Relaxed structures from a DFT study of PF3 adsorbed on Al/Rh-terminated RhAl(110) precovered with 4.0 Al(CH3) per nm²

They can include metastable forms and reference structures, such as a clean host or a free molecule. Learned potentials proposed many of the starting structures, and made any amorphous part.

A slab (Al36C4F3H12PRh32), relaxed in rev-vdW-DF2 with the first 32 atoms held:
88
Lattice="10.3569 0 0 -3.4523 9.7646 0 0 0 25" pbc="T T F"
Rh 0.863 1.221 6
Al 3.452 1.221 6
Rh 6.042 1.221 6
Al 8.631 1.221 6
Al 0 3.662 6
Rh 2.589 3.662 6
Al 5.178 3.662 6
Rh 7.768 3.662 6
Rh -0.863 6.103 6
Al 1.726 6.103 6
Rh 4.315 6.103 6
Al 6.905 6.103 6
Al -1.726 8.544 6
Rh 0.863 8.544 6
Al 3.452 8.544 6
Rh 6.042 8.544 6
Al 0 0 8.114
Rh 2.589 0 8.114
Al 5.178 0 8.114
Rh 7.768 0 8.114
Rh -0.863 2.441 8.114
Al 1.726 2.441 8.114
Rh 4.315 2.441 8.114
Al 6.905 2.441 8.114
Al -1.726 4.882 8.114
Rh 0.863 4.882 8.114
Al 3.452 4.882 8.114
Rh 6.042 4.882 8.114
Rh -2.589 7.324 8.114
Al 0 7.324 8.114
Rh 2.589 7.324 8.114
Al 5.179 7.324 8.114
Rh 0.859 1.216 10.189
Al 3.459 1.216 10.236
Al 8.608 1.206 10.239
Rh 5.998 1.252 10.229
Al 0.004 3.656 10.236
Rh 2.6 3.655 10.247
Al 5.186 3.659 10.24
Rh 7.769 3.66 10.194
Rh -0.858 6.101 10.238
Al 1.734 6.098 10.237
Rh 4.317 6.107 10.194
Al 6.902 6.109 10.23
Al -1.732 8.544 10.23
Rh 0.865 8.542 10.192
Rh 6.072 8.522 10.223
Al 3.462 8.569 10.238
Rh 7.743 0.019 12.264
Al 1.73 2.379 12.326
Rh -0.84 2.478 12.304
Al -1.723 4.878 12.321
Al 3.522 4.884 12.346
Rh 6.078 4.93 12.294
Al 0.006 7.325 12.331
Rh 2.565 7.287 12.301
Rh -0.892 9.721 12.291
Al 10.281 0.06 12.402
Al 5.1 7.374 12.411
Al 1.736 9.698 12.424
Rh 4.331 2.418 12.49
Al 6.958 2.458 12.45
Rh 0.888 4.864 12.469
Rh 7.752 7.34 12.47
Al -0.088 3.515 14.335
Al 6.812 5.987 14.332
Al 1.853 6.225 14.329
Al -1.674 8.701 14.327
P 4.186 2.331 14.643
F 2.76 2.411 15.383
F 4.717 1.075 15.467
F 4.872 3.43 15.569
C -0.295 3.442 16.282
C 6.771 5.865 16.289
C 1.983 6.328 16.282
C -1.59 8.877 16.278
H 2.301 0.08 16.56
H -0.782 2.498 16.574
H -0.928 4.269 16.643
H 6.711 4.814 16.608
H 2.396 7.302 16.587
H 2.658 5.54 16.659
H 5.874 6.378 16.678
H -0.965 8.085 16.724
H -2.59 8.806 16.734
H 0.672 3.508 16.804
H 1.011 6.192 16.781
H 7.648 6.326 16.765

A slab (Al36C4F3H12PRh32), relaxed in rev-vdW-DF2 with the first 32 atoms held:
88
Lattice="10.3569 0 0 -3.4523 9.7646 0 0 0 25" pbc="T T F"
Rh 0.863 1.221 6
Al 3.452 1.221 6
Rh 6.042 1.221 6
Al 8.631 1.221 6
Al 0 3.662 6
Rh 2.589 3.662 6
Al 5.178 3.662 6
Rh 7.768 3.662 6
Rh -0.863 6.103 6
Al 1.726 6.103 6
Rh 4.315 6.103 6
Al 6.905 6.103 6
Al -1.726 8.544 6
Rh 0.863 8.544 6
Al 3.452 8.544 6
Rh 6.042 8.544 6
Al 0 0 8.114
Rh 2.589 0 8.114
Al 5.178 0 8.114
Rh 7.768 0 8.114
Rh -0.863 2.441 8.114
Al 1.726 2.441 8.114
Rh 4.315 2.441 8.114
Al 6.905 2.441 8.114
Al -1.726 4.882 8.114
Rh 0.863 4.882 8.114
Al 3.452 4.882 8.114
Rh 6.042 4.882 8.114
Rh -2.589 7.324 8.114
Al 0 7.324 8.114
Rh 2.589 7.324 8.114
Al 5.179 7.324 8.114
Rh 0.861 1.217 10.195
Al 3.454 1.223 10.229
Rh 6.034 1.236 10.224
Al 8.637 1.214 10.241
Al -0.005 3.667 10.243
Rh 2.607 3.66 10.223
Al 5.175 3.657 10.232
Rh 7.763 3.654 10.191
Rh -0.886 6.129 10.229
Al 1.719 6.107 10.24
Rh 4.31 6.096 10.191
Al 6.905 6.104 10.233
Al -1.725 8.545 10.244
Rh 0.861 8.541 10.195
Al 3.459 8.541 10.244
Rh 6.074 8.531 10.231
Rh 2.616 0.039 12.3
Rh -0.844 2.469 12.323
Al 1.715 2.452 12.315
Rh 6.004 4.829 12.29
Rh 0.818 4.873 12.33
Al 8.581 4.868 12.325
Al 5.183 7.271 12.33
Rh 2.609 7.351 12.323
Rh 4.32 9.718 12.332
Al 1.736 9.76 12.321
Al 6.979 2.384 12.416
Al 3.375 4.934 12.421
Al 0.052 7.333 12.448
Al -0.008 0.051 12.452
Rh 4.322 2.452 12.46
Rh -2.583 7.33 12.482
Al 3.354 1.119 14.324
Al -0.013 3.663 14.296
Al 5.277 3.782 14.331
Al 3.451 8.533 14.296
P 7.706 7.195 14.633
F 8.238 5.891 15.398
F 6.318 7.279 15.427
F -1.884 8.228 15.568
C 3.294 1.116 16.284
C 0.039 3.562 16.251
C 5.406 3.94 16.281
C 3.319 8.55 16.251
H 0.532 2.633 16.58
H 6.165 4.687 16.556
H 2.269 8.449 16.571
H 2.511 0.443 16.66
H 4.258 0.778 16.701
H 3.104 2.125 16.682
H -0.983 3.558 16.662
H 4.445 4.261 16.715
H 0.579 4.414 16.693
H 3.879 7.703 16.68
H 3.727 9.477 16.685
H 5.677 2.983 16.753

A slab (Al36C4F3H12PRh32), relaxed in rev-vdW-DF2 with the first 32 atoms held:
88
Lattice="10.3569 0 0 -3.4523 9.7646 0 0 0 25" pbc="T T F"
Rh 0.863 1.221 6
Al 3.452 1.221 6
Rh 6.042 1.221 6
Al 8.631 1.221 6
Al 0 3.662 6
Rh 2.589 3.662 6
Al 5.178 3.662 6
Rh 7.768 3.662 6
Rh -0.863 6.103 6
Al 1.726 6.103 6
Rh 4.315 6.103 6
Al 6.905 6.103 6
Al -1.726 8.544 6
Rh 0.863 8.544 6
Al 3.452 8.544 6
Rh 6.042 8.544 6
Al 0 0 8.114
Rh 2.589 0 8.114
Al 5.178 0 8.114
Rh 7.768 0 8.114
Rh -0.863 2.441 8.114
Al 1.726 2.441 8.114
Rh 4.315 2.441 8.114
Al 6.905 2.441 8.114
Al -1.726 4.882 8.114
Rh 0.863 4.882 8.114
Al 3.452 4.882 8.114
Rh 6.042 4.882 8.114
Rh -2.589 7.324 8.114
Al 0 7.324 8.114
Rh 2.589 7.324 8.114
Al 5.179 7.324 8.114
Rh 0.839 1.241 10.21
Al 3.455 1.217 10.243
Rh 6.009 1.24 10.226
Al 8.622 1.224 10.231
Rh 7.809 3.641 10.216
Al 5.193 3.683 10.243
Rh -0.841 6.077 10.23
Al 1.732 6.098 10.232
Rh 4.303 6.117 10.183
Al 6.892 6.097 10.235
Al -1.731 8.536 10.232
Rh 0.869 8.545 10.188
Al 3.454 8.544 10.211
Rh 6.033 8.541 10.198
Al 0.002 3.663 10.264
Rh 2.594 3.654 10.25
Rh 6.048 4.918 12.249
Rh 7.762 0.031 12.287
Al 1.733 2.377 12.348
Al 6.876 2.496 12.337
Al 3.52 4.889 12.338
Al 0.007 7.329 12.316
Rh 2.595 7.296 12.292
Rh -2.587 7.353 12.321
Rh -0.88 9.727 12.3
Al 6.89 9.757 12.31
Al 8.572 4.948 12.431
Al 1.733 9.702 12.426
Rh 4.315 2.424 12.479
Rh 9.483 2.451 12.488
Rh 0.883 4.871 12.483
Al 5.189 7.346 12.524
Al 8.465 1.05 14.322
Al 1.871 6.287 14.325
Al -1.743 8.539 14.274
Al 0.014 3.661 14.418
P 4.283 2.401 14.638
F 2.901 2.553 15.441
F 4.792 1.128 15.456
F 5.078 3.476 15.501
C -1.718 8.645 16.233
C 8.24 0.793 16.253
C 2.057 6.569 16.257
H 7.472 0.022 16.419
C -0.047 3.649 16.379
H 2.531 7.548 16.432
H -0.717 8.389 16.619
H -1.933 9.675 16.565
H 9.171 0.454 16.735
H -0.984 4.111 16.734
H 2.703 5.797 16.708
H -2.449 7.968 16.7
H 7.914 1.714 16.76
H -0.017 2.622 16.77
H 0.792 4.202 16.823
H 1.094 6.552 16.79

A slab (Al36C4F3H12PRh32), relaxed in rev-vdW-DF2 with the first 32 atoms held:
88
Lattice="10.3569 0 0 -3.4523 9.7646 0 0 0 25" pbc="T T F"
Rh 0.863 1.221 6
Al 3.452 1.221 6
Rh 6.042 1.221 6
Al 8.631 1.221 6
Al 0 3.662 6
Rh 2.589 3.662 6
Al 5.178 3.662 6
Rh 7.768 3.662 6
Rh -0.863 6.103 6
Al 1.726 6.103 6
Rh 4.315 6.103 6
Al 6.905 6.103 6
Al -1.726 8.544 6
Rh 0.863 8.544 6
Al 3.452 8.544 6
Rh 6.042 8.544 6
Al 0 0 8.114
Rh 2.589 0 8.114
Al 5.178 0 8.114
Rh 7.768 0 8.114
Rh -0.863 2.441 8.114
Al 1.726 2.441 8.114
Rh 4.315 2.441 8.114
Al 6.905 2.441 8.114
Al -1.726 4.882 8.114
Rh 0.863 4.882 8.114
Al 3.452 4.882 8.114
Rh 6.042 4.882 8.114
Rh -2.589 7.324 8.114
Al 0 7.324 8.114
Rh 2.589 7.324 8.114
Al 5.179 7.324 8.114
Rh 0.834 1.245 10.225
Al 3.446 1.225 10.214
Rh 6.039 1.219 10.187
Al 8.63 1.219 10.241
Al 0.018 3.678 10.244
Rh 2.607 3.651 10.188
Al 5.182 3.662 10.235
Rh -0.9 6.13 10.213
Al 1.718 6.09 10.233
Rh 4.341 6.08 10.226
Al -1.726 8.546 10.234
Rh 0.858 8.546 10.2
Al 3.444 8.54 10.233
Rh 6.066 8.525 10.212
Rh 7.778 3.659 10.253
Al 6.91 6.096 10.256
Rh 0.877 4.88 12.246
Al 6.91 2.369 12.341
Rh 4.333 2.484 12.294
Al 5.174 7.323 12.322
Rh 2.608 7.359 12.313
Rh -0.903 9.747 12.289
Rh 4.282 9.726 12.302
Al 6.856 9.758 12.349
Al 5.106 0.044 12.391
Al 1.778 2.446 12.42
Al -1.664 4.883 12.357
Al 3.394 4.935 12.415
Al 0.086 7.294 12.396
Rh -0.848 2.437 12.479
Rh 6.059 4.866 12.48
Rh -2.57 7.323 12.484
Al 5.062 3.473 14.339
Al 3.421 8.545 14.282
Al -1.539 8.701 14.336
Al 6.878 6.122 14.402
P -0.855 2.439 14.636
F -0.366 1.151 15.454
F 8.134 2.616 15.454
F -0.029 3.493 15.493
C 3.432 8.587 16.242
C 4.832 3.208 16.267
C -1.196 8.837 16.262
H 4.39 2.213 16.44
C 6.781 6.218 16.361
H -0.394 9.575 16.431
H 2.436 8.866 16.625
H 4.16 9.319 16.627
H 4.14 3.954 16.691
H 6.789 7.261 16.712
H 3.679 7.599 16.664
H -0.873 7.875 16.69
H 5.78 3.265 16.823
H 5.876 5.733 16.753
H 7.65 5.71 16.812
H -2.083 9.176 16.818
